{"compound": "Cu_6 on bare β-Mo2N-type tetragonal W2N(001)", "system": "most favorable adsorption geometry found, cluster unreacted with the surface", "method": "PBEsol", "remark": "the same calculation in r2SCAN+rVV10 missed its lab check; the surface is metastable, as it has a lower form; the flat form isn't level", "cluster binding energy per atom vs. separated adatoms on the surface (positive = bound) [eV]": 0.04, "single-atom removal energy, referenced to an isolated adatom on the surface [eV]": -0.08, "energy per metal atom referenced to the bulk phase of the metal [eV]": 0.12, "binding energy per atom relative to free atoms (positive = bound) [eV]": 3.95, "fragmentation energy into adsorbed clusters of 4 and 2 atoms [eV]": 0.90, "fragmentation energy into adsorbed clusters of 3 and 3 atoms [eV]": 0.65}